DFT results

With PBEsol, we obtain for YGaAlN3 in Imm2 (+2.4% biaxial strain in the (001) plane) a calculated min. direct gap of 1.385 eV.

Calculations on Hf3TiO8 in P4/mmm with PBE yield a formation energy of -3.19 eV atom⁻¹.